Simulation summary

SrRhGa6 (P4/mmm), neutral Sr vacancy, 32-atom cell, from the pure elements / r2SCAN meta-GGA / formation energy E<sub>f</sub>: 3.27 eV
CaIn<sub>6</sub>Ga (P4/mmm, tetragonal), neutral boron in an interstitial position (B<sub>i</sub>), 32-atom cell, from the pure elements / DFT-LDA (remark: doubtful: it includes the strain energy of another functional's geometry) / formation energy E<sub>f</sub>: 1.70 eV
Au<sub>3</sub>Cu<sub>5</sub>Sn<sub>8</sub> (P-3m1, trigonal), neutral hydrogen in an interstitial position (H<sub>i</sub>), 48-atom cell, from the pure elements / PET-OMat-S (machine-learned potential) / formation energy E<sub>f</sub>: 0.78 eV
La<sub>3</sub>MoO<sub>6</sub> (R-3, rhombohedral), neutral molybdenum-site vacancy (V<sub>Mo</sub>) (site 1 of 2), 40-atom cell, from the pure elements / DFT (PBEsol) (remark: not the ground state; doubtful: two programs disagree under PBEsol) / formation energy E<sub>f</sub>: -1.40 eV